Simulation summary

amorphous NbN with one added Ru atom, relaxed from the largest voids, mean over sites by PBEsol on r²SCAN geometries (remark: not checked against measurements; a learned potential made the glass; the glass settled further at some sites) => incorporation energy with respect to bulk Ru 0.31 eV
ruthenium monoaluminide (space group Pm-3m), Cl bound to the Ru vacancy, Cl next to 8 Al and 3 Ru, including the vacancy's formation, Cl taken from Cl2 gas, removed Ru referred to the pure element by r²SCAN+rVV10 on rescaled r²SCAN geometries (remark: not checked against measurements) => energy of solution ΔE_sol (ZPE not included) 2.75 eV, zero-point-corrected dissolution energy (zero-point term from r²SCAN) 2.76 eV
Al3Sc (space group Pm-3m), Zn on Al's site, rich limits set by the pure elements or spontaneous vacancies, ignoring other compounds by optB86b-vdW on r²SCAN geometries (remark: not checked against measurements) => heat of solution of bulk zinc at the Al-rich limit 0.03 eV, heat of solution of bulk zinc at the Sc-rich limit -0.61 eV
an extra Cu atom in borosilicate glass with four B to 15 Si, charge -1, Fermi level at mid-gap, mean over cells' lowest sites by r²SCAN (remark: not checked against measurements; the glass is a bond-switching model) => incorporation energy with respect to bulk Cu 4.85 eV, dissolution energy with respect to a free Cu atom 0.96 eV